- yttrium-doped Hf0.75Zr0.25O2 in the polar Pca2_1 phase, Y on 12.5% of cation sites with compensating V_O on 3.12% of O sites, σ = 0, one Hf21Zr7Y4O62 SQS supercell, coherent polarization reversal with polar/spacer layer exchange: LDA (remark: the same calculation in r2SCAN+rVV10 missed its lab check; real films switch at far lower fields) intrinsic coercive field from the maximum slope of the switching path, forward 7.3 MV/cm, Ec (intrinsic, max. path slope, backward) 3.8 MV/cm
- Sc solute at the bcc Mo Σ17(530)[001] STGB, substitutional solute on the Mo site, 3.46 atoms nm⁻²: PBEsol + Landauer transport (remark: the same calculation in r2SCAN missed its lab check on pure metals' clean boundaries; may not be converged) solute contribution to the specific grain boundary resistance 0.068 fΩ m², area-normalized resistance 0.879 fΩ m², R̄ 52.1 %, areal Landauer conductance 0.5929 ×10¹⁵ S/m²
- N on O's site near the interface of amorphous HfO2 on amorphous InGaZn4O7, 5.5 Å into the amorphous HfO2 from interface 2, at a site bonded to 4 Hf: HSE06 (remark: one site in one model; includes a wider rearrangement of the stack; not converged with the cell's size; this method missed its lab check) U_eff = E(q+1) + E(q−1) − 2E(q) at q = +4 0.26 eV, U_eff = E(q+1) + E(q−1) − 2E(q) at q = +3 -0.21 eV, U_eff = E(q+1) + E(q−1) − 2E(q) at q = +2 0.13 eV, U_eff = E(q+1) + E(q−1) − 2E(q) at q = +1 0.26 eV, U_eff = E(q+1) + E(q−1) − 2E(q) at q = 0 -1.19 eV
- amorphous In-Zn mixed oxide with a molar In-to-Zn ratio of 1:3, Zn atom (bonded to 5 O; 3.04 Å from the defect) at an O vacancy holding two H (charge +2; as one H on metal and a hydroxyl; the missing O was bonded to 1 In and 3 Zn; nearest metals In at 1.9 Å, Zn at 2.2 Å, Zn at 2.2 Å, Zn at 2.3 Å and In at 3.3 Å): LAK on r2SCAN geometries (remark: such values missed their lab check; a learned potential made the glass) ⁶⁷Zn quadrupolar coupling constant C_Q -15.3 MHz
- silicon (111) surface, fully fluorine-terminated with one F per top Si atom, after adsorbing 5.2 F per nm², reaction 1/2 F2(g) → F(surface), lateral cell area of 1.15 nm²: HSE06//r2SCAN+rVV10 (remark: r2SCAN+rVV10 missed its lab check on metals; a rebuilt layer, which a real surface needn't reach) mean differential reaction energy over the range from zero to this coverage -3.74 eV, interval-averaged reaction energy (coverage from 3.5/nm² to the current coverage) -3.93 eV
- (110) face of silicon capped with hydrogen atoms, reaction H* + H* → H2(g) (recombinative desorption) at two top atoms that face each other across a trough (Ge-H and Ge-H), 1.25 nm² slab cell: RPBE//r2SCAN+rVV10 (remark: r2SCAN+rVV10 missed its lab check on barriers) activation barrier 1.68 eV, Eb,rev referenced to the adsorbed products 0.26 eV
- tetragonal InAlP2 (No. 115), Cd(Al) center, μi = μi(pure element) for every species: r2SCAN with HSE06 band edges (remark: not checked against measurements) defect formation energy at mid-gap 1.29 eV, energetically most favorable charge state, Fermi level halfway between VBM and CBM -1 e
- polar orthorhombic (Pca21) HfO2 with Ca on 6.25% of the cation sites and compensating vacancies on 3.12% of the O sites, (111) film at 0% biaxial strain, one quasi-random Hf30Ca2O62 cell, uniform polarization reversal with the polar and spacer layers swapping roles: LDA (remark: the same calculation in r2SCAN+rVV10 missed its lab check; real films switch at far lower fields) intrinsic coercive field from the maximum slope of the switching path, forward 10.5 MV/cm, Ec (intrinsic, max. path slope, backward) 4.6 MV/cm
- GaN, (P(N)–Va(N)) defect complex, charge +3, Cs symmetry, local vibrational mode: the 3rd highest of 3, in a phonon gap: HSE06 at r2SCAN's lattice (remark: its lab check passed, but had no case like this) harmonic frequency 421 cm^-1
- InAl3P4 (P-43m), Na on Al's site, an ordered alloy: DD-RSH-CAM (remark: a charge may not be stable) highest stable charge state 4 e
- the reaction Pt(CH3)2(cod)* → Pt(CH3)(cod)* + CH3* on Pt(111), cod: 1,5-cyclooctadiene: RPBE//rev-vdW-DF2 (remark: it probably has a faster way to split; the reactant is unbound in this method, so this means little) transition-state energy relative to the adsorbed reactant 0.66 eV
- amorphous In-Ga mixed oxide with a molar In-to-Ga ratio of 1:1, O atom (of a hydroxyl; neighbours Ga at 1.87 Å (which has 4 O), Ga at 1.88 Å (4 O); H at 1.014 Å; 1.01 Å from the defect) at interstitial H (charge +1; as a hydroxyl; nearest metals Ga at 2.3 Å, Ga at 2.4 Å, Ga at 2.7 Å, Ga at 2.8 Å and In at 2.9 Å), spectral broadening 1 eV, measured ZnO peak used as the energy calibration standard: r2SCAN with a full core hole (remark: such values missed their lab check; a learned potential made the glass) onset energy of the oxygen K-edge NEXAFS spectrum at the 0.25 Mb level 534.24 eV, O K-edge absorption centroid position in the 528–548 eV window 539.84 eV, X-ray energy at which the O K-edge absorption has its only peak 539.0 eV
- alpha-quartz SiO2 (P3221), vacancy of Si next to interstitial H, net spin 0 μB at charge -1 and 1 μB at charge -2: r²SCAN (remark: a lower electronic state was found; one charge is never the lowest (negative U); from an extrapolated curve; such values missed their lab check) lattice relaxation energy in charge state -2, starting from the relaxed structure of charge state -1 4.41 eV
- zircon (ZrSiO4), (Al(Si)–H(i)) defect complex, charge -1, spin 1/2, about C1 symmetry, nucleus: O with 1 Si at 1.60 Å and 2 Zr at 2.19 to 2.20 Å, 2.19 Å from the atom with the most spin: HSE06 (remark: this charge is never the stable one; the sign means little, as η is near 1) ¹⁷O nuclear quadrupole coupling e²Qq/h -2.71 MHz, EFG asymmetry (Vxx − Vyy)/Vzz 0.94
- diamond(001)-2x1, H-covered except at the site, reaction F* + H* → HF(g) (recombinative desorption) at the two atoms of one dimer (C-F and C-H), 1.01 nm² slab cell: ωB97M-V//r2SCAN+rVV10 (remark: r2SCAN+rVV10 missed its lab check on barriers) activation barrier 3.70 eV, Eb,rev referenced to the adsorbed products 0.85 eV
- a-InGaZnO (In:Ga:Zn = 4:1:1), O atom (bonded to 3 In and 1 Zn; 3.07 Å from the defect) at interstitial H (charge -1; as H on metal; nearest metals Zn at 1.7 Å, In at 1.9 Å, In at 3.1 Å, Zn at 3.2 Å and In at 3.2 Å): LAK on r2SCAN geometries (remark: such values missed their lab check; a learned potential made the glass; usually not the lowest form at this charge) NQCC C_Q for ¹⁷O -2.78 MHz
- bare Ru(0001), band of the Ru-F stretch of F bonded to Ru and W (2 modes per cell) at the reacting site after the step WF4* → WF3* + F* (earlier: WF6 dissociates at its bond to F, then the fragment gives F to the face), 1.0 nm² cell: rev-vdW-DF2 (remark: such values missed their lab check in r2SCAN+rVV10; the product may have lower forms) intensity-weighted mean harmonic frequency 311 cm^-1
- gas-phase conversion of RuO(OH)F3 to RuO(OH)2F2 via protonolysis by H2O with release of HF: PW6B95-D3(BJ)//ωB97X-D3(BJ) (remark: the same calculation in ωB97M-V missed its lab check on transition metals' reaction enthalpies) H(products) − H(reactants) at 298 K -30.5 kJ/mol
- wurtzite ZnO (P63mc), Se on O's site, net spin 0 μB at charge +2 and 1 μB at charge +1: HSE06 (remark: one vibration describes it poorly; such values missed their lab check) effective phonon energy at charge +2, +2/+1 configuration coordinate 41 meV, effective phonon energy at charge +1, +2/+1 configuration coordinate 29 meV
- a-InGaZnO (In:Ga:Zn = 1:1:4), O atom (bonded to 2 Ga and 2 Zn; 3.85 Å from the defect) at interstitial H (charge -1; as a hydroxyl; nearest metals Zn at 2.3 Å, Zn at 2.5 Å, Zn at 2.5 Å, Zn at 2.6 Å and Ga at 2.9 Å): r²SCAN (remark: such values missed their lab check; a learned potential made the glass; it may ionize in a larger cell; metals trap two of the electrons, and in HSE06 such forms are almost never as stable as charge +1; includes a lasting rearrangement of the glass; the sign means little, as η is near 1) NQCC C_Q for ¹⁷O 2.26 MHz, electric-field-gradient (EFG) asymmetry η 0.90
- rhombohedral LaAlO3 (R-3c), Ru on La's site: G0W0 from r2SCAN + r2SCAN relaxation energies (remark: less sure for a partly filled d or f shell; r2SCAN misplaces the host's 4f levels; the host's gap may be too narrow; not converged with the cell's size; not checked against measurements) ε(+1/+3) − Ev 1.02 eV, ε(0/+1) − Ev 2.04 eV, ε(-1/0) − Ev 2.98 eV
- a-InGaZnO (In:Ga:Zn = 2:1:1), O atom (bonded to 2 Ga and 1 Zn; to 2 Ga and 2 Zn without the defect; 2.37 Å from the defect) at an O vacancy holding one H (charge +1; as H on metal; the missing O was bonded to 1 In, 2 Ga and 1 Zn; nearest metals Ga at 1.8 Å, Zn at 1.8 Å, In at 2.2 Å, Ga at 2.9 Å and In at 3.7 Å): LAK on r2SCAN geometries (remark: such values missed their lab check; a learned potential made the glass) NQCC C_Q for ¹⁷O 4.77 MHz
- bare Al(111) surface, C atom (bonded to 3 H and N; one of 4 alike) of intact adsorbed Hf(NEtMe)4, coverage 0.69 × 10¹⁴ cm⁻²: RPBE ΔSCF on r2SCAN+rVV10 geometries (remark: not checked against measurements) core-level C 1s binding-energy shift (relative to C bonded to 3 H and N in gaseous Hf(NEtMe)4, a mean over 4 such atoms, after adding the adsorbate-free surface's work function) -0.98 eV
- reaction Rh(MeCp)(chd)* → Rh(MeCp)* + chd* on Rh(111) precovered with 1.3 (MeCp) per nm², 1.57 nm² cell, chd: 1,3-cyclohexadiene: rev-vdW-DF2 (remark: the barrier may be too high, as the path starts above the reactants' lowest state; the saddle is mainly another motion than the bond's breaking) stretched Rh-C bond length in the TS geometry (bond breaking) 2.11 Å, ν‡ (magnitude of the imaginary frequency, fixed slab) 80 cm^-1, transition-state net Bader charge of the adsorbate -0.14 e, ZPE correction to the forward barrier -0.11 eV